Crystal & Space group & System & Functional & Remark & Result \\
\hline
AuAlS$_{2}$ & P4$_{2}$/m, no. 84 & - & MACE-MPA-0+D3(BJ) (machine-learned potential) & - & bulk elastic modulus 18 GPa \\
Mg$_{3}$InGe$_{8}$ & R-3m, no. 166 & - & HISS & - & atomic volume 21.4 Å^3/atom \\
SrGe2Br6 & C2/m & - & vdW-DF-C09 & - & lowest zone-centre optic mode frequency (negative when imaginary) 13.02 cm-1 \\
FrCsTiCl$_{6}$ & F-43m, no. 216 & - & PET-MAD-S 1.6 (machine-learned potential) & - & ΔH$_{f}$ -2.18 eV per atom \\
Sr2TeI2 & P-3m1 & +2% biaxial strain in the (0001) plane, other dimensions held & rVV10 & - & energy difference ΔE with respect to the unstrained lattice 4.889 meV per atom; mean in-plane stress σ$_{∥}$ (positive = tensile) 0.889 GPa \\
InZn$_{2}$Sn & Fm-3m, no. 225 & - & HSE06 & - & lowest zone-centre optic mode frequency (negative when imaginary) 65.94 cm-1 \\
Hf$_{2}$NbAlC$_{4}$ & Pmmm, no. 47 & - & PBEsol & - & atomic volume 11.4 Å^3/atom \\
Nb$_{2}$Mn$_{3}$Ge & R-3m, no. 166 & - & PBEsol & - & transverse wave speed c$_{T}$ in a polycrystalline solid 3.388 km s⁻¹; Debye temperature (elastic) 475.5 K \\
In4Sb3P & Cm & - & PBEsol & without LO-TO splitting & maximum zone-center phonon frequency (no LO-TO splitting) 282 cm-1 \\
InAl$_{4}$P$_{3}$As$_{2}$ & I-4m2, no. 119 & - & r²SCAN & - & lattice constant a 3.985 angstrom; cell parameter along the c axis 28.24 angstrom; mass per unit volume 3.448 g/cm³; mean nearest-neighbor separation 2.424 angstrom \\
Y$_{2}$NBi & P4/nmm, no. 129 & - & HSE06 & without LO-TO splitting & maximum zone-center phonon frequency (no LO-TO splitting) 509 cm-1 \\
MnFe2Al3 & P4/mmm & - & TM & - & calculated E$_{gap}$ 0.00 eV \\